Calculated properties

DFT-r2SCAN gives a rock-salt SiC(001) slab [Fm-3m, cubic] (film thickness 4.1 Å) a work function of 4.69 eV. Experiment gives SiC (phase not stated) a work function of 4.4 eV.

DFT-PBE predicts that the (100) facet of magnesium zinc fluoride MgZnF4 [Cmmm, orthorhombic] (film thickness 6.7 Å) has an electron affinity of 4.78 eV.

PBE+D3(BJ) predicts that a two-dimensional crystal of VPBr [P6_3mc, hexagonal] (3 monolayers) has a mean distance to the nearest neighbour of 2.422 Å, a height between the outermost atoms of 14.91 Å and a mean spacing of the layers of 5.885 Å.

DFT-PBE gives a two-dimensional crystal of zirconium molybdenum selenide ZrMoSe4 [Cm, monoclinic] (1-layer) a work function of 5.60 eV.

DFT-PBE gives Co substituting for Ni in MoNiSi [F-43m] (25% Co) a lattice constant a of 5.588 Å, a mean distance from the doped site to its 8 nearest neighbours of 2.407 Å and a change in volume per atom of -0.729 %.

DFT-PBE gives Sr4NbSnTi2O12 [I4/mmm, tetragonal] a formation energy of -2.79 eV per atom.

DFT-PBEsol predicts that a hcp Zr(11-20) slab (film thickness 4.8 Å) has a work function of 2.58 eV. Measurements on Zr (hcp, P63/mmc) find a work function of 4.1 eV (298.15 K).

MACE-MPA-0+D3(BJ) (machine-learned potential) predicts that neutral V(Sr) (next to 1 Cd, 4 Ge and 3 Hg) in strontium mercury cadmium germanide Sr4HgCdGe2 [R-3m, rhombohedral] (pure-element reservoirs, 32-atom supercell) has a formation energy of 1.67 eV.

r2SCAN+rVV10 predicts that Pb(Sc) in yttrium scandium indium nitride YSc2InN4 [I4/mmm, tetragonal] (site fraction 1/8) (remark: doubtful: it includes the strain energy of another functional's geometry) has a substitution energy of 6.62 eV.

DFT-PBE gives neutral V(N) (site 1 of 6) in indium gallium nitride InGaN2 [P3m1, trigonal] (pure-element reservoirs, 36-atom supercell) a formation energy of 2.24 eV.

DFT-r2SCAN predicts that the magnesium iron fluoride MgFeF4 [Cmmm, orthorhombic] has a bulk modulus of 110 GPa.

DFT-PBEsol gives neutral V(O) in gahnite (ZnAl2O4) (pure-element reservoirs, 28-atom supercell) a formation energy of 5.84 eV.

DFT-PBEsol gives the magnesium cadmium zinc oxide MgCdZn3O5 [Cm, monoclinic] a mean distance from Mg to its 4 nearest neighbours of 1.972 Å and a mean distance from Cd to its 4 nearest neighbours of 2.186 Å.

DFT-r2SCAN predicts that SiWO4 [Cmmm, orthorhombic] has a formation energy of -2.38 eV per atom.

DFT-HSE06 predicts that the barium strontium titanium oxide BaSrTiO4 [I4mm, tetragonal] has a calculated smallest direct gap of 3.573 eV.

SevenNet-l3i5 (machine-learned potential) gives the scandium aluminum gallium oxide Sc4Al3GaO12 [R3, rhombohedral] a shear modulus (Hill average) of 90.30 GPa, a Young's modulus (Hill average) of 234.3 GPa, a highest zone-centre vibration of the computed cell of 702.9 cm⁻¹ and an energy of mixing from ScAlO3 and ScGaO3 in the R32 structure of -0.080 meV/atom.